| formula | symmetry | system | theory | remark | result |
|---|---|---|---|---|---|
| GaN (gallium(III) nitride) | - | Mn dopant on a Ga site neighboring Be in an interstitial position, charge +1, spin 5/2, about Cs symmetry, nucleus: Ga with 4 N at 1.90 to 1.96 Å, 3.0 Å from the atom with the most spin, mean of 2 alike | r2SCAN on HSE06 geometries | - | CQ(⁶⁹Ga) 9.04 MHz; Voronoi spin population of the atom 0.014 electrons |
| a-InGaZnO (In:Ga:Zn = 2:3:1) | - | O atom (bonded to 3 Ga; 2.84 Å from the defect) at interstitial H (charge -1; as H on metal; nearest metals Ga at 1.7 Å, In at 2.2 Å, Ga at 2.8 Å, Zn at 2.9 Å and In at 3.0 Å) | r²SCAN | not checked against measurements; a learned potential made the glass; usually not the lowest form at this charge; includes a lasting rearrangement of the glass; without the cell's charged background, about 0.2 eV higher per unit of positive charge; with the core hole its sign may differ | ΔEB(O 1s, initial state) with respect to the pristine-film O average 0.28 eV; initial-state oxygen 1s core-electron binding energy minus that of the same atom without the defect 0.05 eV |
| AlF2 + GeH3F abstraction channel of the gas-phase AlF3 + GeH3 reaction | - | - | ωB97M-V//ωB97X-D3(BJ) | - | Eckart tunneling correction factor for the highest transition state at 100 °C 1; Eckart tunneling correction factor for the highest transition state at 200 °C 1; Eckart tunneling correction factor for the highest transition state at 300 °C 1; Eckart tunneling correction factor for the highest transition state at 400 °C 1 |
| gaseous RhCp(CO)(thf) | - | name: carbonyl(cyclopentadienyl)(tetrahydrofuran)rhodium | ωB97M-V without VV10//ωB97X-D3(BJ) | not checked against measurements | mean electronic polarisability at zero frequency 22.8 Å^3 |
| Mn diffusion along the Σ7 (111) twist grain boundary in fcc Cu | - | - | RPBE | the same calculation in r2SCAN missed its lab check | migration barrier of the Mn_Cu–V_Cu complex in the [3-2-1] direction 1.03 eV; migration barrier of the Mn_Cu–V_Cu complex in the [14-5] direction 1.03 eV |
| amorphous phase of GeS2 | - | reaction Ge-S + NH3 → Ge-NH2 + H-S of one molecule with one Ge-S bond, averaged over 3 representative bonds | rev-vdW-DF2 on r2SCAN+rVV10 geometries | barely checked against measurements; a learned potential made the glass; probably about 0.2 eV too low, to judge by coupled cluster on molecules; at some sites a higher saddle may lie on the way; at some sites it includes the molecule's move from another atom, where it may react more easily | E_act with respect to the molecule's most favorable state next to the bond 1.18 eV |
| an extra Ni atom in densified amorphous SiO2 | - | Fermi level at mid-gap | PBEsol on r2SCAN geometries | not checked against measurements; the glass is a bond-switching model | energetically favored charge state 1 e |
| wurtzite ZnO | P63mc | Ir on Zn's site, charge +1, spin 1, about Cs symmetry, nucleus: O with 3 Zn at 1.96 to 2.04 Å and 1 Ir at 2.01 Å, 2.01 Å from the atom with the most spin, mean of 2 alike | PBEsol on HSE06 geometries | the sign means little, as η is near 1 | ¹⁷O quadrupole coupling constant -3.11 MHz |
| Si(100)-(2×1), with one OH and one H on each dimer, and every OH on the same side of the row | - | C atom (in C4H12O4Ti; bonded to 3 H and O; C-O 1.42 Å) of reacted Ti(OMe)4 (turned into C4H13O5Ti (with OH from the slab, on Si)), coverage 0.85 per nm² | r2SCAN ΔSCF on r2SCAN+rVV10 geometries | its lab check passed, but had no case like this; the surface is metastable, as it has a lower form; other products may be lower | C 1s core-level binding energy (CLBE, from the surface's pre-adsorption vacuum level, aligned to one measured peak) 290.66 eV |
| beta-gallia | C2/m, monoclinic | As dopant on a Ga site, charge +1, spin 1/2, on the Ga site with 4 O at a mean 1.84 Å, about Cs symmetry, nucleus: Ga with 6 O at 1.91 to 2.10 Å, 3.52 Å from the atom with the most spin, mean of 2 alike | PBEsol on HSE06 geometries | this charge is never the stable one | CQ(⁶⁹Ga) 12.0 MHz; Voronoi spin population of the atom 0.005 electrons |
| β-Si3N4(0001) with 6.0 Si-H and 6.0 NH per nm² | - | one impact of a neutral 25 eV Ar atom, incident along the normal, on a line that passes 0.10 Å from H 0.6 Å above the top and 0.53 Å from N 0.2 Å below the top, slab at 0 K | RPBE molecular dynamics | not checked against measurements; one trajectory, not a mean | Ar kinetic energy after reflection 4.54 eV; E_out/Ein for reflected Ar 18.2 % |
| reaction CH2CHCH(CH2)O* + O* → CH2CCH(CH2)O* + OH* on the Rh(100) surface | - | - | r2SCAN+rVV10//rev-vdW-DF2 | not checked against measurements | ΔE of reaction with adsorbates at infinite separation 0.11 eV |
| rutile GeO2 | P42/mnm | Os on Ge's site, charge 0, spin 1, about D2h symmetry, nucleus: O with 2 Ge at 1.88 Å and 1 Os at 1.95 Å, 1.95 Å from the atom with the most spin, mean of 2 alike | HSE06 | - | ¹⁷O A-tensor eigenvalue of smallest magnitude 4.06 MHz; intermediate-magnitude principal value of the ¹⁷O hyperfine tensor 8.02 MHz; ¹⁷O principal hyperfine coupling constant (largest in magnitude) -8.63 MHz; core-polarisation term of the isotropic ¹⁷O HFCC 4.40 MHz |
| cubic yttrium(III) oxide | - | F dopant on an O site neighboring a Si dopant on an Y site, charge 0, C1 symmetry, local vibrational mode: the 3rd highest of 3 | r²SCAN | its lab check passed, but had no case like this | harmonic vibrational frequency shift on substituting ³⁰Si for the defect's ²⁸Si -4.9 cm⁻¹ |
| SiO2 on Si0.75Ge0.25(001) strained to Si | - | Si atom (bonded to 2 Si at 2.30 to 2.31 Å and 1 Ge at 2.38 Å; 0.0 Å from the defect's centre; 0.9 Å into the Si0.75Ge0.25 from the interface) at a Si dangling bond (backed by two Si and one Ge, a centre of the Pb family) (charge 0; spin moment 1 μB; 0.9 Å into the Si0.75Ge0.25 from the interface) in a stack | HSE06 | one small model of the interface; the alloy is an ordered stand-in | IAO-derived net atomic charge q(Si) in the ground state -0.05 e |
| magnesium aluminum oxide spinel | - | P dopant on an O site | G₀W₀@r2SCAN + r2SCAN relaxation energies | the host's gap may be too narrow; not converged with the cell's size; not checked against measurements | (0/1-) charge transition level above the VBM 4.83 eV |
| bare AlN(10-10) surface | - | band of the antisymmetric Al-N stretch of N bonded to three Al and Si (mixed with the Si-C stretch of CH3 bonded to Al and Si; the lower in wavenumber of 2 such; one mode per cell) at the reacting site after the step SiMe3(NMe2) → SiMe3* + NMe2*, 0.9 nm² surface cell | rev-vdW-DF2 | not checked against measurements; the product may have lower forms | out-of-plane IR intensity per cell 1.4 km/mol |
| gas-phase dissociative ionization e⁻ + Ru(NMe2)3 → Ru(NMe2)2 + NMe2⁺ (rearranged) + 2 e⁻ | - | - | ωB97M-V//ωB97X-D3(BJ) | not checked against measurements | thermochemical threshold Eth(0 K) 8.71 eV |
| a-InGaZnO (In:Ga:Zn = 2:1:3) | - | O atom (bonded to 3 In and 1 Zn; 3.22 Å from the defect) at an O vacancy holding one H (charge -1; as H on metal; the missing O was bonded to 2 In, 1 Ga and 1 Zn; nearest metals In at 2.0 Å, In at 2.2 Å, Zn at 2.5 Å, Ga at 3.0 Å and Zn at 3.1 Å) | LAK on r2SCAN geometries | such values missed their lab check; a learned potential made the glass; metals trap two of the electrons, and in HSE06 such forms are almost never as stable as charge +1 | C_Q(¹⁷O) 2.55 MHz |
| gaseous SH(NEt2) | - | name: (diethylamido)hydridosulfur | binary-encounter-Bethe (BEB) theory on G0W0 levels//ωB97X-D3(BJ) | not checked against measurements | electron-impact TICS at 70 eV 18.5 Å²; electron-impact TICS at 100 eV 17.8 Å²; electron-impact TICS at 200 eV 13.9 Å²; electron-impact TICS at 500 eV 8.02 Å²; electron-impact TICS at 1000 eV 4.83 Å² |
| bixbyite indium sesquioxide | - | Ga dopant on an In site neighboring a Mo dopant on an In site, global-minimum configuration found for each charge state | HSE06 | not checked against measurements | charge-state +1 relaxation volume, Fermi level pinned to the valence band edge -12.1 Å^3; relaxation volume (charge state +1, electron reservoir at the CBM) -6.2 Å^3 |
| Al(CH3)2* dissociating to Al(CH3)* + CH3* on Al/Cu-terminated θ-CuAl2 (101) | - | - | optB88-vdW//rev-vdW-DF2 | the same calculation in rev-vdW-DF2 missed its lab check | intrinsic activation energy of the surface step, from the adsorbed reactant 0.57 eV |
| pristine Ru(0001) slab | - | band of the O-C stretch of CH3 bonded to O (one mode per cell) at the reacting site before the step OMe* → O* + CH3* (earlier: OMe is adsorbed alone), 1.0 nm² surface cell | PBEsol | not checked against measurements | out-of-plane IR intensity per cell 45 km/mol |
| Te-substituted GaAlAs2 (P-4m2, 3.12% of As atoms replaced, dopant density 6.8×10²⁰ cm⁻³) | - | long-range-ordered alloy, regularly spaced neutral dopants, constrained to the pristine r2SCAN cell, no SO coupling | HSE06 on r2SCAN geometries | this method missed its lab check; the sampled k-points may miss some valleys | EF − EV 2.202 eV; shift of the absorption edge to higher energy 0.335 eV; electron effective mass from the plasma frequency 0.323 m0; unscreened Drude plasma energy 1.71 eV |